{"compound": "GaAs", "system": "complex of a S-for-As substitution and an As monovacancy, net spin moment: 0 μB for charge +2, 1 μB for charge +1", "method": "r2SCAN", "remark": "one charge is never the lowest (negative U); the pair isn't bound at some charges; one vibration describes it poorly; such values missed their lab check", "S_HR in charge state +2, from the geometry of charge state +1": 45, "effective phonon energy ħΩ in charge state +2, along the +2/+1 configuration coordinate [meV]": 12, "S_HR in charge state +1, from the geometry of charge state +2": 33, "effective phonon energy ħΩ in charge state +1, along the +2/+1 configuration coordinate [meV]": 15}
{"compound": "alpha-quartz SiO2", "system": "complex of a Zr-for-Si substitution and an O monovacancy, net spin moment: 0 μB for charge +2, 1 μB for charge +1, metastable defect configuration for charge +1", "method": "r2SCAN", "remark": "it has rearranged away from the named sites; one charge is never the lowest (negative U); an unsure charge correction; one vibration describes it poorly; such values missed their lab check", "S_HR in charge state +2, from the geometry of charge state +1": 39, "effective phonon energy ħΩ in charge state +2, along the +2/+1 configuration coordinate [meV]": 25, "S_HR in charge state +1, from the geometry of charge state +2": 64, "effective phonon energy ħΩ in charge state +1, along the +2/+1 configuration coordinate [meV]": 24, "FWHM at 0 K of the luminescence from hole capture by a centre of charge +1 [eV]": 0.48}